crystal & symmetry & system & theory & computed electronic band gap [eV] \\
\hline
CdRhPtBi & F-43m, cubic & - & GGA-PBE & 0.0 \\
Ta4Ti2N3 & C2/m & - & LDA (VWN) & 0.0 \\
Li8PbO6 & R-3, rhombohedral & uniaxial [0001] strain of -0.8% & WC & 2.6 \\
HfZrSi4N8 & Pm & - & HSE & 3.4 \\